First-principles data

Formula & Space group & System & Method & Remark & Result \\
\hline
Ga$_3$In$_5$Te$_2$Se$_4$S$_2$ & #6 & - & evGW0@r2SCAN & - & computed band gap 1.67 eV \\
Ba2CaAl2P4 & C2/m & - & HSE06 & - & lattice constant a 15.65 Å; lattice constant b 4.018 Å; lattice constant c 7.600 Å; density 3.641 g/cm³; mean distance to the nearest neighbour 2.606 Å; β of the conventional cell 110.0 ° \\
Ni$_4$ZrSc$_2$Si$_4$ & #71 & Ge replacing Si (9-fold site), x_Ge = 12.5% & mBEEF & - & density of states within about 0.4 eV of the Fermi level 0.482 states/eV per atom \\
RhTaP & #157 & neutral C interstitial defect, supercell of 27 atoms & r2SCAN+SOC & doubtful: the average over energy may be far from the value at the Fermi level itself, and can even change the other way & density of states within about 0.4 eV of the Fermi level 0.421 states/eV per atom \\